First-principles data

compound	space group	system	functional	remark	result
InGaZnO4 (amorphous, quench rate = 3 K/ps)	-	O vacancy (charge +1; the missing O was bonded to 2 Ga and 2 Zn; nearest metals Ga at 1.8 Å, Zn at 2.0 Å, Zn at 2.3 Å, Ga at 2.4 Å and Ga at 3.6 Å)	HSE06 hybrid DFT	not checked against measurements; a learned potential made the glass	energy relative to the mean of the two neighbouring charge states (positive if this form is never stable) 1.31 eV
Si–O bond cleavage in Si(OH)3-OPO(OH)2 (a cluster model of phosphosilicate glass) by H3PO4 in aqueous solution	-	3 further explicit waters, etchant at 1 mol/L, associative path	ωB97M-V/C-PCM//B3LYP-D4	this method missed its lab check	Gibbs energy of the reactant complex relative to the separated reactants (25 °C) -1.9 kJ/mol; Gibbs energy of the first transition state relative to the separated reactants (Si-O forms, 25 °C) 11.1 kJ/mol; Gibbs energy of the intermediate relative to the separated reactants (adduct, 25 °C) 9.0 kJ/mol; Gibbs energy of the second transition state relative to the separated reactants (Si-O breaks, 25 °C) 17.9 kJ/mol; Gibbs energy of the product complex relative to the separated reactants (25 °C) 7.8 kJ/mol
bixbyite In2O3	-	Ag interstitial defect	HSE06 hybrid DFT	a lower state may be missing; this method missed its lab check on levels	zero phonon line (electron capture at charge +2) 2.00 eV; relaxation energy (electron capture at charge +2) 0.77 eV; mean phonon energy (electron capture at charge +2) 57 meV; lower bound on the Huang Rhys factor (electron capture at charge +2) 13.5; classical barrier to nonradiative capture (electron capture at charge +2) 0.49 eV; emission peak if radiative (electron capture at charge +2) 1.23 eV
polar orthorhombic (Pca21) ZrO2	-	(111) film at +2% biaxial strain, uniform polarization reversal with oxygen crossing the cation planes, through Pbcm	r2SCAN+rVV10	not checked against measurements	switching barrier 149.7 meV per formula unit; spontaneous polarization (half the charge switched along c) 70.5 μC/cm²; spontaneous polarization (normal to the film) 40.2 μC/cm²
cubic BAs	F-43m	O on As's site, charge -1, 2 unpaired electrons, O relaxed off the site, no free-carrier scattering, 1e20 defects/cm³	HSE06 (partly with r2SCAN force constants) + T-matrix and Boltzmann transport	the same calculation in r2SCAN missed its lab check on dopants that give free carriers; leaves out scattering by the defect's spin or reorientation; from a small supercell, whose images affect the defect strongly	mean phonon-defect scattering rate from the mass change alone (1.5 THz) 0.12 ns⁻¹; mean phonon-defect scattering rate from the mass change alone (2 THz) 0.38 ns⁻¹; mean phonon-defect scattering rate from the mass change alone (3 THz) 1.8 ns⁻¹; mean phonon-defect scattering rate from the mass change alone (4 THz) 6.1 ns⁻¹; mean phonon-defect scattering rate from the mass change alone (6 THz) 35 ns⁻¹; mean phonon-defect scattering rate from the mass change alone (8 THz) 64 ns⁻¹
a-Al2O3 with a surface OH coverage of 7.2 per nm²	-	reaction [C6H6N]* + W(CO)6 → [C6H6N]W(CO)5* + CO at a full inhibitor layer of aniline (bound by aniline + OH* → C6H6N* + H2O; 4.5 per nm²), less one molecule per cell,, 1.11 nm² cell, gas at 10 Pa	transition-state theory on rev-vdW-DF2//r2SCAN+rVV10	not checked against measurements; one patch of a glass that a learned potential made; the slab has a lower form; with estimated vibrations	Arrhenius activation energy of the reaction from the adsorbed state (250 °C) 2.02 eV; log10 of the rate constant of the reaction from the adsorbed state in s⁻¹ (250 °C) -7.3; log10 of the reverse rate constant in s⁻¹ (250 °C) 4.8; log10 of the reaction probability per collision (250 °C) -20.9
V2IrB2	Pnnm	r2SCAN structure, axes c < a < b	LAK + Boltzmann transport with a constant mean free path	not checked against measurements	transverse orbital magnetoresistance Δρ/ρ (averaged over three axes, with field times mean free path at 100 T nm) 1.9 %; transverse orbital magnetoresistance Δρ/ρ (averaged over three axes, with field times mean free path at 1000 T nm) 40 %; longitudinal orbital magnetoresistance Δρ/ρ (averaged over three axes, with field times mean free path at 100 T nm) 0.88 %; longitudinal orbital magnetoresistance Δρ/ρ (averaged over three axes, with field times mean free path at 1000 T nm) 17 %
a shorted capacitor of polar (Pca21) Hf0.5Zr0.5O2 (111) between Ru(0001) electrodes	-	6 cation planes thick, ordered alloy, hcp Ru strained to fit the film, abrupt single-domain model, polarization counted from cubic fluorite, polarized from bottom to top, with one O vacancy just under cation plane 3 from the bottom (by its place in the cubic fluorite), on a site that is fourfold in the bulk, one per 45 Å², neutral cell	r2SCAN+rVV10	not checked against measurements	distance from the emptied site to the nearest Zr (after relaxation) 2.24 Å; distance from the emptied site to the nearest O (after relaxation) 2.41 Å; distance from the emptied site to the nearest Hf (after relaxation) 2.10 Å
gaseous SiMe3(acac)	-	name: (acetylacetonato)trimethylsilane	ωB97M-V//ωB97X-D3(BJ)	-	C 2p share of the orbital emptied by vertical ionization 65 %; O 2p share of the orbital emptied by vertical ionization 30 %; root-mean-square radius of the orbital emptied by vertical ionization 1.8 Å
single Ta adatom on bare wurtzite ZnO(10-10)	-	including any reaction with the surface	DFT (PBEsol)	the same calculation in r2SCAN+rVV10 missed its lab check; it reacts with the surface, and a lower structure may well be missing	binding energy against the free atom (positive if bound) 8.54 eV
Co at the Σ5 (001) twist grain boundary in fcc Rh	-	substituting on the most compressed Rh site, one solute atom per 0.72 nm²	r2SCAN meta-GGA	this method missed its lab check	segregation energy from a substitutional site in bulk Rh (negative if bound) -0.14 eV
anatase TiO2	-	Br replacing O, in the growth that favours it most, with chemical potentials relative to the elements of -1.27 eV for Br and -3.99 eV for O	r2SCAN with HSE06 band edges	an unsure finite-size correction; not checked against measurements	formation energy with Fermi level at valence band top (charge +7) -7.66 eV; formation energy with Fermi level at valence band top (charge +6) -6.37 eV